Crystal & System & Theory & Remark & Result \\
\hline
gas-phase reaction Ti(NiPr2)(OMe)3 → Ti(OMe)3 + NiPr2 & - & a collision-limit estimate on CCSD(T)//PBE0-D3(BJ) & not checked against measurements & upper-limit estimate of log10(k∞ / s⁻¹) at T = 200 °C -13.1; upper-limit estimate of log10(k∞ / s⁻¹) at T = 300 °C -7.2; upper-limit estimate of log10(k∞ / s⁻¹) at T = 400 °C -3.0 \\
gas-phase reaction HfBr(OMe)3 → Hf(OMe)3 + Br & - & a collision-limit estimate on CCSD(T)//PBE0-D3(BJ) & not checked against measurements & upper-limit estimate of log10(k∞ / s⁻¹) at T = 200 °C -32.5; upper-limit estimate of log10(k∞ / s⁻¹) at T = 300 °C -23.7; upper-limit estimate of log10(k∞ / s⁻¹) at T = 400 °C -17.5 \\
gas-phase reaction RhI2 → RhI + I & - & a collision-limit estimate on CCSD(T)//PBE0-D3(BJ) & not checked against measurements; a ground state's spin is unsure; spin-orbit coupling is treated only roughly; a large T1 diagnostic; the program warned about an electronic state & upper-limit estimate of log10(k∞ / s⁻¹) at T = 200 °C -4.9; upper-limit estimate of log10(k∞ / s⁻¹) at T = 300 °C -1.2; upper-limit estimate of log10(k∞ / s⁻¹) at T = 400 °C 1.4 \\
gas-phase reaction Ti(NEtMe)(OMe)3 → Ti(OMe)3 + NEtMe & - & a collision-limit estimate on PBE0-D3(BJ) & not checked against measurements & upper-limit estimate of log10(k∞ / s⁻¹) at T = 200 °C -10.3; upper-limit estimate of log10(k∞ / s⁻¹) at T = 300 °C -5.0; upper-limit estimate of log10(k∞ / s⁻¹) at T = 400 °C -1.2 \\
gas-phase reaction V(nPr)Cl3 → VCl3 + nPr & - & a collision-limit estimate on CCSD(T)//PBE0-D3(BJ) & not checked against measurements; the program warned about an electronic state & upper-limit estimate of log10(k∞ / s⁻¹) at T = 200 °C -1.0; upper-limit estimate of log10(k∞ / s⁻¹) at T = 300 °C 2.6; upper-limit estimate of log10(k∞ / s⁻¹) at T = 400 °C 5.1 \\
gas-phase reaction Co(triaz)2 → Co(triaz) + triaz & triaz: 1,3-diisopropyltriazenido & a collision-limit estimate on ωB97M(2)//PBE0-D3(BJ) & not checked against measurements; a ground state's spin is unsure & upper-limit estimate of log10(k∞ / s⁻¹) at T = 200 °C -20.9; upper-limit estimate of log10(k∞ / s⁻¹) at T = 300 °C -13.7; upper-limit estimate of log10(k∞ / s⁻¹) at T = 400 °C -8.6 \\
gas-phase reaction TaCl5(AsH3) → TaCl5 + AsH3 & - & a collision-limit estimate on r²SCAN-D4//PBE0-D3(BJ) & not checked against measurements & upper-limit estimate of log10(k∞ / s⁻¹) at T = 200 °C 13.0 \\